Calculated properties

crystal; symmetry; case; theory; result
B₄SnZn; Pmmm; at 8 GPa; rev-vdW-DF2; atomic volume 10.4 Å^3/atom
IrNi₂Si₄Ti; Pm; on the lattice of TiIrPd2Si4; PW91; density of states within about 0.2 eV of the Fermi energy 0.372 states/eV per atom
PbCdH4; P4/mmm; at 2 GPa; DFT (LDA); density of states within about 0.2 eV of the Fermi energy 0.140 states/eV per atom
strontium stannate; Cmcm; -; DFT-r2SCAN; energy per atom referenced to the Pm3̄m structure 33.74 meV atom⁻¹